Task: estimate the r2SCAN+rVV10 result for Cs2Sr3Ti4O11F2 (I4/mmm).
Answer: magnetic moment per atom 0.00 μ_B/atom

Task: estimate the DFT (r2SCAN) result for SZn (P6_422).
Answer: magnetic moment per atom 0.00 μ_B/atom

Q: What does DFT (r2SCAN) give for Nb2O3 (R-3)?
A: The magnetic moment per atom is 0.00 μ_B/atom.

Task: estimate the DFT (r2SCAN) result for NbO7Y3 (C222_1).
Answer: magnetic moment per atom 0.00 μ_B/atom

Task: estimate the r2SCAN+rVV10 result for BiLi3O6Zn2 (P3_112).
Answer: magnetic moment per atom 0.00 μ_B/atom

Task: estimate the DFT (r2SCAN) result for BaPtSi (P2_13).
Answer: magnetic moment per atom 0.00 μ_B/atom

Task: estimate the hybrid DFT (HSE06) result for Ni2O4Si spinel.
Answer: magnetic moment per atom 0.00 μ_B/atom

Q: What does DFT (r2SCAN) give for Ga6Mg5O14 (Cmc2_1)?
A: The magnetic moment per atom is 0.00 μ_B/atom.

Task: estimate the hybrid DFT (HSE06) result for CuGaS3SeSn (P1).
Answer: magnetic moment per atom 0.00 μ_B/atom

Task: estimate the DFT (r2SCAN) result for N13V2W10 (Pmm2).
Answer: magnetic moment per atom 0.01 μ_B/atom

Task: estimate the DFT (r2SCAN) result for raspite (O4PbW) (P2_1/c).
Answer: magnetic moment per atom 0.00 μ_B/atom

Q: What does DFT (r2SCAN) give for BSnTa3 (Cmcm)?
A: The magnetic moment per atom is 0.00 μ_B/atom.

Q: What does r2SCAN+rVV10 give for Sc2Ni3ZnSb3 (P3m1)?
A: The magnetic moment per atom is 0.00 μ_B/atom.

Task: estimate the DFT (r2SCAN) result for ordered Cu2Cd0.5Zn0.5GeO4 (P2/c).
Answer: magnetic moment per atom 0.00 μ_B/atom

Task: estimate the r2SCAN+rVV10 result for Mg3Al6Mo4Se6S14 (P3).
Answer: magnetic moment per atom 0.00 μ_B/atom

Task: estimate the r2SCAN+U result for Al6Mg6O20SrTi2 (R-3).
Answer: magnetic moment per atom 0.00 μ_B/atom

Task: estimate the DFT (r2SCAN) result for N5ScTi4 (Immm).
Answer: magnetic moment per atom 0.00 μ_B/atom

Q: What does DFT (r2SCAN) give for AsIr4Mn5Na (P4/nmm) (remark: the magnetic order is undecided)?
A: The magnetic moment per atom is 0.06 μ_B/atom.

Task: estimate the DFT (r2SCAN) result for BOTi3 (Cmcm).
Answer: magnetic moment per atom 0.00 μ_B/atom

Task: estimate the DFT (r2SCAN) result for CoLuSi (Pnma).
Answer: magnetic moment per atom 0.00 μ_B/atom

Q: What does DFT (r2SCAN) give for C4HgZr5 (P-3m1)?
A: The magnetic moment per atom is 0.00 μ_B/atom.

Q: What does DFT (r2SCAN) give for AcHf2O12Ra3Zr2 (Pn-3m)?
A: The magnetic moment per atom is 0.00 μ_B/atom.

Task: estimate the r2SCAN+rVV10 result for BiO36Pb17Ti6 (P1).
Answer: magnetic moment per atom 0.00 μ_B/atom

Q: What does r2SCAN+rVV10 give for Ge23Sn8TcTe32 (Cm)?
A: The magnetic moment per atom is 0.00 μ_B/atom.

Task: estimate the r2SCAN+rVV10 result for MoTeSe (Pnnm).
Answer: magnetic moment per atom 0.00 μ_B/atom

Task: estimate the DFT (r2SCAN) result for Y2SiO5 (P21/c).
Answer: magnetic moment per atom 0.00 μ_B/atom

Q: What does DFT (r2SCAN) give for HgCd3In5Ga3S16 (R3m)?
A: The magnetic moment per atom is 0.00 μ_B/atom.

Q: What does r2SCAN+rVV10 give for As4Ga2SiZn (I-42m)?
A: The magnetic moment per atom is 0.00 μ_B/atom.

Task: estimate the DFT (r2SCAN) result for Ni4Pt (I4/m).
Answer: magnetic moment per atom 0.70 μ_B/atom

Task: estimate the hybrid DFT (HSE06) result for Mg2Au3SbO6 (C2/m).
Answer: magnetic moment per atom 0.00 μ_B/atom

Task: estimate the DFT (r2SCAN) result for Cu2HgSe4Si (I-42m).
Answer: magnetic moment per atom 0.00 μ_B/atom

Task: estimate the DFT (r2SCAN) result for Li3Ga2N3 (P3m1).
Answer: magnetic moment per atom 0.00 μ_B/atom